compound & symmetry & system & theory & net magnetization [Bohr magnetons per atom] \\
\hline
ZnMnS2 & Cm & +1.5% biaxial (001) strain at constant perpendicular cell length & PBE & 0.0 \\